First-principles data

Formula	Space group	Case	Functional	Remark	Result
tetragonal tribarium silicate	I4/mcm	-	GW (G₀W₀@HSE06)	-	theoretical widest gap near the Fermi level 5.586 eV; theoretical gap between filled and empty levels 5.586 eV
monoclinic ordered Sc$_{3}$As$_{2}$Se$_{0.5}$S$_{0.5}$	C2	-	PET-OMat-S (machine-learned potential)	-	volume 20.2 Å³/atom
trigonal PtAuGa$_{2}$	P$\bar{3}$m1	Ag substituting for Au, site fraction 1/9	r²SCAN	-	substitution energy 0.58 eV
AuCu2Zn	I4/mmm	-	PBEsol	-	lowest optical phonon at the zone centre (negative if imaginary) 104.0 cm⁻¹
rhombohedral MgNi$_{4}$P$_{2}$	R$\bar{3}$m	(11$\bar{2}$0) face, film thickness 9.4 Å	PET-OMat-S (machine-learned potential)	-	surface energy 1.31 J/m2
orthorhombic FeNi$_{2}$	Cmcm	(001) face, film thickness 8.7 Å	PBEsol	-	work function 4.82 eV
tetragonal Pt$_{3}$Al	P4/mbm	Fe substituting for Al, site fraction 1/8	HSE06	doubtful: it includes the strain energy of another functional's geometry	substitution energy 1.76 eV
ScSeCl	Pmmn	-	r²SCAN+D3(BJ)	-	volume 24.6 Å³/atom
rhombohedral BeZn$_{4}$S$_{3}$Te$_{2}$	R3m	(11$\bar{2}$0) face, film thickness 3.9 Å	HSE06	-	theoretical band gap 3.77 eV
triclinic La$_{6}$CN$_{2}$	P$\bar{1}$	-	PBEsol	-	density of states within about 0.2 eV of the Fermi level 0.854 states/eV per atom
tetragonal ZrTiCu	I4mm	(100) face, film thickness 9.2 Å	HSE06	-	work function 3.52 eV
MgZn3S2Se2	P3m1	-	r²SCAN	-	theoretical widest gap near the Fermi level 1.968 eV; theoretical gap between filled and empty levels 1.968 eV